Computed values

Q: What does HSE06 on r2SCAN geometries give for an O atom (neighbours In at 2.01 Å (which has 5 O), In at 2.05 Å (5 O), In at 2.09 Å (5 O); 2.54 Å from the defect) at an O vacancy with one H 2.9 Å away (charge -1; as H on metal; the missing O was bonded to 2 In, 1 Ga and 1 Zn; the metals nearest to the vacant site are In at 1.4 Å, Ga at 1.7 Å, In at 2.5 Å, Zn at 2.5 Å and In at 3.6 Å) in a-InGaZnO (In:Ga:Zn = 3:1:1) (remark: such values missed their lab check; a learned potential made the glass; metals trap two of the electrons, and in HSE06 such forms are almost never as stable as charge +1)?
A: The C_Q(¹⁷O) is 5.07 MHz and the EFG tensor asymmetry is 0.60.

Task: estimate the HSE06 on r2SCAN geometries result for an O atom (bonded to 1 In and 3 Ga at 1.90 to 2.15 Å) in amorphous indium gallium oxide with an atomic In:Ga ratio of 1:2 (defect-free, melt-quenched sample 7) (remark: such values missed their lab check; a learned potential made the glass; the sign means little, as η is near 1).
Answer: C_Q(¹⁷O) -3.57 MHz

Q: What does r2SCAN meta-GGA give for an O atom (bonded to 3 Ga; 3.97 Å from the defect) at an O vacancy holding two H (charge +2; as one H on metal and a hydroxyl; the missing O was bonded to 3 Ga; nearest metals Ga at 1.8 Å, Ga at 1.8 Å, Ga at 2.3 Å, Ga at 2.9 Å and Ga at 3.3 Å) in amorphous Ga2O3 (remark: such values missed their lab check; a learned potential made the glass)?
A: The C_Q(¹⁷O) is 6.11 MHz and the EFG tensor asymmetry is 0.44.

Q: What does HSE06 on r2SCAN geometries give for an O atom (bonded to 2 In, 1 Ga and 1 Zn; to 1 In, 1 Ga and 1 Zn without the defect; 3.34 Å from the defect) at an O vacancy (charge +2; the missing O was bonded to 1 In and 2 Ga; nearest metals Ga at 1.7 Å, In at 2.4 Å, Ga at 2.9 Å, Ga at 3.0 Å and In at 3.4 Å) in amorphous In-Ga-Zn oxide (In:Ga:Zn = 3:2:1) (remark: such values missed their lab check; a learned potential made the glass; includes a lasting rearrangement of the glass)?
A: The C_Q(¹⁷O) is 2.77 MHz.

Task: estimate the r2SCAN meta-GGA result for an O atom (bonded to 2 In and 1 Ga at 1.87 to 2.16 Å) in a-InGaZnO (In:Ga:Zn = 1:4:1) (defect-free, melt-quenched sample 6) (remark: such values missed their lab check; a learned potential made the glass).
Answer: C_Q(¹⁷O) 5.51 MHz and EFG tensor asymmetry 0.12

Q: What does r2SCAN meta-GGA give for an O atom (bonded to 2 In and 1 Zn at 1.91 to 2.26 Å) in amorphous indium zinc oxide with an atomic In:Zn ratio of 2:1 (defect-free, melt-quenched sample 4) (remark: such values missed their lab check; a learned potential made the glass)?
A: The C_Q(¹⁷O) is 3.57 MHz and the EFG tensor asymmetry is 0.23.

Q: What does LAK on r2SCAN geometries give for an O atom (bonded to 4 In; 2.83 Å from the defect) at an O vacancy (charge 0; the missing O was bonded to 2 In and 2 Ga; nearest metals Ga at 1.6 Å, Ga at 1.7 Å, In at 2.6 Å, In at 2.8 Å and Ga at 3.4 Å) in amorphous indium gallium oxide with an atomic In:Ga ratio of 2:1 (remark: such values missed their lab check; a learned potential made the glass; includes a lasting rearrangement of the glass)?
A: The C_Q(¹⁷O) is 3.21 MHz.

Q: What does r2SCAN meta-GGA give for an O atom (bonded to 1 Ga and 3 Zn; 3.87 Å from the defect) at an O vacancy (charge +2; the missing O was bonded to 4 Zn; nearest metals Zn at 1.9 Å, Zn at 2.0 Å, Zn at 2.3 Å, Zn at 2.4 Å and Ga at 2.9 Å) in amorphous gallium zinc oxide with an atomic Ga:Zn ratio of 1:5 (remark: such values missed their lab check; a learned potential made the glass)?
A: The C_Q(¹⁷O) is 3.19 MHz and the EFG tensor asymmetry is 0.71.